Formula  Case  Functional  Remark  ZPE(gas) − ZPE(crystal) [kJ/mol]
solid Al(C4H14BN2)2H (C4H14BN2 has SMILES CN(C)[BH2-]N(C)C)  molecular crystal, space group Pnn2, 2 formula units per primitive cell, an ordered model of a disordered crystal  rev-vdW-DF2  this method missed its lab check on differences between like compounds  -0.9